chalcopyrite copper gallium telluride (I-42d), Ge replacing Te, substituted fraction x = 1/16 by PET-OMAD-S+D3(BJ) (machine-learned potential) => substitution energy 1.33 eV
Yb3Si5 (P31m), Ga replacing Si (3-fold site), substituted fraction x = 1/15 by BEEF-vdW (remark: doubtful: it includes the strain energy of another functional's geometry) => substitution energy -0.04 eV
TaPdCu4 (F-43m), Pt replacing Pd, substituted fraction x = 1/4 by PBEsol => substitution energy -0.48 eV
BeZnS2 (Pna21), Al replacing Zn, substituted fraction x = 1/8 by MACE-MPA-0 (machine-learned potential) => substitution energy -0.32 eV
PtNi2Si3 (R3m), Bi replacing Si (site 1 of 3), substituted fraction x = 1/12 by r²SCAN => substitution energy 1.60 eV
TaNbMoCr (F-43m), Ag replacing Mo, substituted fraction x = 1/8 by HSE06 (remark: doubtful: it includes the strain energy of another functional's geometry) => substitution energy 1.28 eV
Cs2Cd2AsBi (P4mm), Ga replacing Cd, substituted fraction x = 1/8 by vdW-DF2 (remark: doubtful: it includes the strain energy of another functional's geometry) => substitution energy 0.11 eV
CuAlTe2 (copper aluminum telluride) (I-42d), Nb replacing Cu, substituted fraction x = 1/8 by AM05 (remark: doubtful: it includes the strain energy of another functional's geometry) => substitution energy 3.19 eV
Pb4Cd2Se3Te3 (Cm), Ga replacing Pb (site 2 of 4), substituted fraction x = 1/12 by r²SCAN => substitution energy 0.92 eV
GaAlO3 (Cm), Hg replacing Ga (site 2 of 3), substituted fraction x = 1/9 by PBEsol => substitution energy 5.05 eV
Ti2In5 (P4/mbm), Sn replacing Ti, substituted fraction x = 1/8 by MACE-MPA-0 (machine-learned potential) => substitution energy 1.37 eV
hcp elemental silver (P63/mmc), substitutional Hf dopant, substituted fraction x = 1/36 by MS0 (remark: doubtful: it includes the strain energy of another functional's geometry) => substitution energy -0.01 eV
ilmenite-type zinc metasilicate (R-3), Sb replacing Zn, substituted fraction x = 1/8 by HSE06 (remark: doubtful: it includes the strain energy of another functional's geometry) => substitution energy 5.96 eV
Ag3CuIn4Te8 (P-4), Ge replacing In (site 2 of 3), substituted fraction x = 1/8 by MACE-MPA-0 (machine-learned potential) => substitution energy 1.11 eV
Bi2Se3O10 (C2/c), Au replacing Se (4-fold site), substituted fraction x = 1/6 by PBEsol => substitution energy 5.79 eV
TiNbAl2 (I-4m2), Sn replacing Al (site 1 of 2), substituted fraction x = 1/18 by vdW-DF3-opt1 (remark: doubtful: it includes the strain energy of another functional's geometry) => substitution energy 0.31 eV